## BeZnGe2As4 in #82, [100]–[001] shear strain: +4.5%
r2SCAN results
energy relative to the unstrained cell: 8.455 meV/atom
shear stress: 2.850 GPa

## Hf5Pt3 in #115, under uniaxial strain of +2% in the [001] direction
optPBE-vdW results
density of states within about 0.2 eV of the Fermi level: 0.751 states/eV per atom
energy relative to the unstrained cell: 6.201 meV/atom
uniaxial stress, positive in tension: 4.999 GPa

## IrPtSn4 in #123
LDA results
formation energy: -0.4 eV per atom

## ZnGe3O4 in #25
rVV10 results
remark: without LO-TO splitting
highest zone-center phonon frequency: 522 cm⁻¹

## Zr2Co3Al in #166
vdW-DF3-opt1 results
density of states within about 0.4 eV of the Fermi level: 1.010 states/eV per atom

## RbNaAuBi in Ama2
r²SCAN+D3(BJ)-ATM results
remark: doubtful
mean electronic relative permittivity: 9.634
long-wavelength refractive index (mean over directions): 3.104

## SiO2 in #72, -2.4% isotropic strain within the (010) plane
r2SCAN results
lowest optical phonon at the zone centre (negative if imaginary): -72.21 cm⁻¹
mean electronic relative permittivity: 2.391
long-wavelength refractive index (mean over directions): 1.546
experiment: unstrained SiO2 (cristobalite): refractive index 1.487 (at 589 nm); unstrained SiO2 (α-quartz, P3121): electronic permittivity 2.4

## ordered NbW0.5Mo0.5 in #225
r2SCAN results
electron-phonon coupling constant λ: 0.276
electrons' mean free path at 300 K: 15.83 nm